DFT results

[M11-L] CaSbO3 (C2/m): hole effective mass mh* harmonically averaged over directions = 1.196 m_e